- substitutional Ir replacing one Ti atom at a depth of 0.2 Å beneath the TiN(100) surface: r2SCAN+rVV10 on rescaled rev-vdW-DF2 geometries (remark: the same calculation in rev-vdW-DF2 missed its lab check on pure metals) Ir_Ti defect formation energy with chemical potentials from solid Ir and solid Ti 5.55 eV, segregation energy E$_{seg}$ with respect to the same type of site at a depth of 4.2 Å (negative if this site is favoured) -1.52 eV